Calculated properties

- Au3AgIn3Sb2 (#119): DFT (PBEsol) frequency of the lowest Γ-point optical mode (negative values denote imaginary frequencies) 19.28 1/cm
- Al2BiSbO8 (#71): DFT (PBEsol) frequency of the lowest Γ-point optical mode (negative values denote imaginary frequencies) 70.29 1/cm
- germanium disulphide-II: DFT (PBEsol) frequency of the lowest Γ-point optical mode (negative values denote imaginary frequencies) 90.65 1/cm, direction-averaged optical dielectric constant 6.080, zero-frequency electronic refractive index (directional average) 2.466, birefringence Δn (n_e − n_o) 0.058; vs experiment: GeS2 (amorphous): refractive index 2.2 (at 589 nm)
- Ba4Pd4Li3CdZn4 (#160): DFT (PBEsol) frequency of the lowest Γ-point optical mode (negative values denote imaginary frequencies) 47.42 1/cm
- lanthanum iron oxide (LaFeO3) (#221): PET-OMat-S (machine-learned potential) frequency of the lowest Γ-point optical mode (negative values denote imaginary frequencies) -86.04 1/cm
- Co3Ni3Cu (#8): EAM (force field) frequency of the lowest Γ-point optical mode (negative values denote imaginary frequencies) 121.6 1/cm
- cadmium hexafluorozirconate (CdZrF6) (#163): SevenNet-l3i5 (machine-learned potential) frequency of the lowest Γ-point optical mode (negative values denote imaginary frequencies) 54.79 1/cm
- MoOs3 (#59): MACE-MPA-0 (machine-learned potential) frequency of the lowest Γ-point optical mode (negative values denote imaginary frequencies) 105.5 1/cm
- Ag2P2O7 (#12): MACE-MPA-0 (machine-learned potential) frequency of the lowest Γ-point optical mode (negative values denote imaginary frequencies) 19.10 1/cm
- UCdO4 (#65), uniaxial [001] strain of +2.4%: r2SCAN meta-GGA frequency of the lowest Γ-point optical mode (negative values denote imaginary frequencies) 88.50 1/cm, direction-averaged optical dielectric constant 4.921, zero-frequency electronic refractive index (directional average) 2.218
- TaNi7 (#187): r2SCAN meta-GGA frequency of the lowest Γ-point optical mode (negative values denote imaginary frequencies) 106.6 1/cm
- ordered Rb0.4Na0.6Br (#12): PET-OMat-S+D3(BJ) (machine-learned potential) frequency of the lowest Γ-point optical mode (negative values denote imaginary frequencies) 42.07 1/cm
- LaY2O4 (#63): SevenNet-0 (machine-learned potential) frequency of the lowest Γ-point optical mode (negative values denote imaginary frequencies) -72.86 1/cm
- Y2Cu4Sb5 (#139): DFT (PBEsol) frequency of the lowest Γ-point optical mode (negative values denote imaginary frequencies) -41.25 1/cm
- MgIr2Ge2 (#59): DFT (PBEsol) frequency of the lowest Γ-point optical mode (negative values denote imaginary frequencies) 39.60 1/cm
- InSbTe2 (#12): SOGGA frequency of the lowest Γ-point optical mode (negative values denote imaginary frequencies) -38.31 1/cm
- TiPbSe (#129): DFT (PBEsol) frequency of the lowest Γ-point optical mode (negative values denote imaginary frequencies) -48.25 1/cm
- Cr2TaNbC4 (P2/m): DFT (PBEsol) frequency of the lowest Γ-point optical mode (negative values denote imaginary frequencies) 83.36 1/cm
- In4P2BiSb (#25): DFT (PBEsol) frequency of the lowest Γ-point optical mode (negative values denote imaginary frequencies) 27.51 1/cm
- YZrCo2 (#123): MACE-MPA-0 (machine-learned potential) frequency of the lowest Γ-point optical mode (negative values denote imaginary frequencies) 79.45 1/cm
- W2GeSn3 (Cm): PET-OMAD-S (machine-learned potential) frequency of the lowest Γ-point optical mode (negative values denote imaginary frequencies) 92.73 1/cm
- V11Mn (#71): DFT (PBEsol) frequency of the lowest Γ-point optical mode (negative values denote imaginary frequencies) 154.2 1/cm
- TiNb2WC4 (#160): PET-OMAD-S (machine-learned potential) frequency of the lowest Γ-point optical mode (negative values denote imaginary frequencies) 78.77 1/cm
- Ni3Co4 (#139): MACE-MPA-0 (machine-learned potential) frequency of the lowest Γ-point optical mode (negative values denote imaginary frequencies) 135.0 1/cm